DFT results

Task: estimate the PBEsol ΔSCF on r2SCAN+rVV10 geometries result for a Sb atom (bonded to 3 Cu of the surface) of reacted SbI3 (split into Sb (on Cu) and 3 × I (on Cu)) on clean Cu(111) (surface coverage 1.14 nm⁻²) (remark: not checked against measurements; other products may be lower).
Answer: work-function-corrected Sb 3d5/2 binding energy shift vs. Sb with 3 bonded I neighbours in SbI3 vapour (Φ of the adsorbate-free surface added) -4.42 eV